DFT results

formula  case  functional  remark  isotropic hyperfine parameter a(⁶⁹Ga) [MHz]  b(⁶⁹Ga) (axial hf term, A∥ = a + 2b) [MHz]
wurtzite GaN  substitutional iron on the gallium site neighboring the nitrogen self-interstitial (Fe(Ga)–N(i)), charge -1, spin 3/2, about Cs symmetry, nucleus: Ga with 4 N at 1.92 to 1.96 Å, 3.06 Å from the atom with the most spin, mean of 2 alike  PBEsol on HSE06 geometries  the isotropic part lacks core polarization  11.1  0.97
β-Ga2O3  substitutional zinc on the gallium site neighboring a lithium interstitial (Zn(Ga)–Li(i)), charge +2, spin 1, on the Ga site with 4 O at a mean 1.84 Å, about Cs symmetry, nucleus: Ga with 4 O at 1.82 to 1.89 Å, 1.89 Å from the atom with the most spin, mean of 2 alike  DD-PBE0 on HSE06 geometries  the isotropic part lacks core polarization  -38.0  0.55